First-principles data

| Formula | Space group | Case | experimental value | Method | Result |
|---|---|---|---|---|---|
| ScCoH6 | R-3m | - | - | GAM | lowest Γ-point phonon frequency excluding acoustic modes (imaginary reported as negative) -95.58 1/cm |
| bcc potassium | - | -2% equibiaxial strain in (001) | unstrained K (Im-3m): resistivity 6.15 μΩ cm (DC), resistivity 7.19 μΩ cm (293 K), electron–phonon coupling constant 0.13 (recommended thermodynamic lambda) | PBEsol | 300 K lattice-scattering resistivity in the basal plane 5.723 μΩ·cm; phonon resistivity ρ_ph parallel to c at T = 300 K 5.609 μΩ·cm; dimensionless electron–phonon coupling λ_el-ph 0.129; 300 K electron mean free path 38.49 nm |